Computed values

r2SCAN+rVV10 + harmonic transition-state theory on rescaled r2SCAN geometries and vibrations gives interstitial N diffusion in AlTa2C in #194 (direction of highest diffusivity, in the (001) plane, exposed to N2 at 1 bar, treated as a dilute solid solution with no compound precipitation) (remark: not checked against measurements; one saddle of the network is mostly a move of host atoms, with an assumed prefactor; beyond the dilute limit, so only a formal value) a log10 permeability in atoms/(m·s) at 100 °C of 3.5, a log10 permeability in atoms/(m·s) at 400 °C of 9.9 and a log10 permeability in atoms/(m·s) at 800 °C of 12.9.